Simulation summary

1. CuCoO3 in R-3, at 600 K: r2SCAN+U frequency below which heat is carried (50%) 108 cm-1, frequency below which heat is carried (90%) 232 cm-1